r²SCAN run on TlOF in P-43m finished: density = 9.81 g/cm³, cohesive energy = 3.22 eV/atom, states at Fermi level = 0.06 per eV per atom [experiment: TlOF (cubic, I213): density = 9.9 g/cm³]
r²SCAN run on sulvanite-type copper tantalum selenide finished: density = 6.28 g/cm³, energy above competing phases = -91 meV/atom, cohesive energy = 4.31 eV/atom
r²SCAN run on Na5InO4 in Pmmn finished: density = 3.21 g/cm³, energy above competing phases = 6 meV/atom, cohesive energy = 3.48 eV/atom
r2SCAN+rVV10 run on rock-salt lead selenide finished: density = 8.21 g/cm³, energy above competing phases = -357 meV/atom, cohesive energy = 3.57 eV/atom [experiment: density = 8.3 g/cm³ (rock salt, 300 K), cohesive energy = 523 kJ/mol (heats of formation)]
r²SCAN run on MgRhSb in Pnma finished: density = 7.12 g/cm³, energy above competing phases = 88 meV/atom, cohesive energy = 3.75 eV/atom, states at Fermi level = 0.54 per eV per atom
r2SCAN+rVV10 run on TlO(NO₃) in Pcca finished: density = 6.79 g/cm³, energy above competing phases = 77 meV/atom, cohesive energy = 3.56 eV/atom
r²SCAN run on RaTaAsO₅ in Pnma finished: density = 7.00 g/cm³, energy above competing phases = 69 meV/atom, cohesive energy = 5.91 eV/atom
r²SCAN run on Pt3Cd2Ge in R-3m finished: density = 14.23 g/cm³, energy above competing phases = 23 meV/atom, cohesive energy = 4.25 eV/atom, states at Fermi level = 0.26 per eV per atom